crystal  space group  case  functional  result
monoclinic Cd5HgS6  Cm  +0.5% isotropic strain within the (001) plane  DFT-PBEsol  longest Cd–neighbour distance in the first coordination sphere 2.533 Å; ε⊥ (normal to the (001) plane) -0.466 %
orthorhombic CdCuZnTe3  Imm2  uniaxial strain ∥ [010]: +1%  DFT-PBEsol  longest Cd–neighbour distance in the first coordination sphere 2.793 Å; mean strain normal to the load axis -0.375 %
orthorhombic CsYCdSe3  Cmcm  -  DFT-PBE  longest Cd–neighbour distance in the first coordination sphere 2.701 Å
orthorhombic Cd3SbAs  Cmme  under 3 GPa pressure  DFT-PBEsol  longest Cd–neighbour distance in the first coordination sphere 3.643 Å; relative change in volume ΔV/V0 -8.129 %
Mg3CdO4  Cm  at 4 GPa  DFT-PBEsol  longest Cd–neighbour distance in the first coordination sphere 2.254 Å; relative change in volume ΔV/V0 -2.946 %
monoclinic ordered Cd0.5Zn0.5Cl2  C2/m  -1.2% isotropic strain within the (100) plane  PBE+D3(BJ)  longest Cd–neighbour distance in the first coordination sphere 2.625 Å; ε⊥ (normal to the (100) plane) 0.978 %
monoclinic CdMnSe2  Cm  uniaxial strain ∥ [001]: +2.25%  DFT-PBEsol  longest Cd–neighbour distance in the first coordination sphere 2.647 Å; mean strain normal to the load axis -0.831 %
monoclinic ordered Cd0.75Zn0.25Te  Cm  +3% isotropic strain within the (001) plane  DFT-r2SCAN  longest Cd–neighbour distance in the first coordination sphere 2.883 Å; ε⊥ (normal to the (001) plane) -3.259 %
CdZn2SSe2  Cm  +1% uniaxial strain along [100]  DFT-PBE  longest Cd–neighbour distance in the first coordination sphere 2.677 Å; mean strain normal to the load axis -0.267 %
orthorhombic Cd3Se2Te  Cmc2_1  +2% isotropic strain within the (010) plane  DFT-PBEsol  longest Cd–neighbour distance in the first coordination sphere 2.828 Å; ε⊥ (normal to the (010) plane) -1.724 %
orthorhombic Cd2ZnSTe2  Imm2  -1% isotropic strain within the (001) plane  DFT (LDA)  longest Cd–neighbour distance in the first coordination sphere 2.731 Å; ε⊥ (normal to the (001) plane) 1.350 %
monoclinic Sn5Cd3O8  Cm  +2.4% isotropic strain within the (001) plane  rVV10  longest Cd–neighbour distance in the first coordination sphere 2.756 Å; ε⊥ (normal to the (001) plane) -4.336 %